{"compound": "CaCuIn2", "space_group": "Cmcm", "system": "at 0.5 GPa", "method": "HISS", "calculated bandgap energy [eV]": 0.00}